First-principles data

According to PBE, TaRuCo2 intermetallic in P4/mmm has a lattice constant a of 3.739 Å and a lattice constant c of 3.715 Å. According to r2SCAN+D3(BJ), Sb substituting for Sn in TaSnS3Se in Pm (1 in 4) has a lattice constant a of 5.882 Å, a lattice constant b of 3.606 Å, a lattice constant c of 6.547 Å, a mean distance from the doped site to its 6 nearest neighbours of 2.668 Å and a change in volume per atom of 0.476 %. According to rev-vdW-DF2, SnPtSe4 in C2/m has a lattice constant a of 23.02 Å, a lattice constant b of 3.834 Å, a lattice constant c of 6.619 Å, a density of 7.458 g/cm³, a mean distance to the nearest neighbour of 2.575 Å and a β of the conventional cell of 106.3 °. At the r2SCAN level, In substituting for Ge (site 6 of 6) in Ge2SeTe in P3m1 (1 in 18) shows a lattice constant a of 4.059 Å, a lattice constant c of 21.81 Å, a mean distance from the doped site to its 6 nearest neighbours of 3.040 Å and a change in volume per atom of 0.892 %.